DFT results

crystal; space group; theory; remark; result
KHf3TaSb2S12; P2; r2SCAN; -; Wulff area ratio A_{hkl}/A_total for the dominant form 65 %
CaB6O10; P213; r2SCAN; with most of the surface rearranged; "Wulff area ratio A_{hkl}/A_total for the dominant form 100 %; equilibrium morphology flatness 1; elongation ratio of the Wulff shape 1; sphericity of the equilibrium crystal shape 0.91"
RbHf4N5; R-3m, #166; r2SCAN; -; "Wulff area ratio A_{hkl}/A_total for the dominant form 67 %; elongation ratio of the Wulff shape 1; sphericity of the equilibrium crystal shape 0.60"